Calculations on Au on Al's site in wurtzite AlN (P63mc) (charge +2, spin 1, about C3v symmetry, nucleus: N with 4 Al at 1.91 to 2.13 Å, 3.03 Å from the atom with the most spin) with r2SCAN on HSE06 geometries (remark: in a test radical the isotropic part was over 25% off the all-electron value) yield an a_iso(¹⁴N) of 0.60 MHz and a nitrogen-14 anisotropic hyperfine parameter (A∥ − a)/2 of 0.02 MHz. With r2SCAN on HSE06 geometries, we obtain for a nearest-neighbor Mg(B)–V(N) pair in h-BN (at the measured lattice, charge -1, spin 1/2, about Cs symmetry, nucleus: N with 3 B at 1.47 Å and 1 Mg at 2.34 Å, 4.09 Å from the atom with the most spin) (remark: in a test radical the isotropic part was over 25% off the all-electron value) an a_iso(¹⁴N) of 3.83 MHz and a nitrogen-14 anisotropic hyperfine parameter (A∥ − a)/2 of 0.59 MHz.